Calculated properties

| Compound | Case | Method | Result |
|---|---|---|---|
| monoclinic (P21/c) Hf0.5Zr0.5O2 with Y on 6.25% of cation sites and Cl on 3.12% of anion sites | no applied stress, one SQS realization with cell contents Hf15Zr15Y2O62Cl2 | r2SCAN+rVV10 | average Z*_Born(Y) 3.96 e; average Z*_Born(Hf) 5.16 e; average Z*_Born(Zr) 5.23 e; average Z*_Born(O) -2.60 e; average Z*_Born(Cl) -1.20 e |
| tetragonal (P42/nmc) HfO2:Y,F with Y at a cation-site fraction of 3.12% and F at an anion-site fraction of 1.56% | no applied stress, one SQS realization with cell contents Hf31YO63F | r2SCAN+rVV10 | average Z*_Born(Y) 3.99 e; average Z*_Born(Hf) 5.26 e; average Z*_Born(O) -2.62 e; average Z*_Born(F) -1.61 e |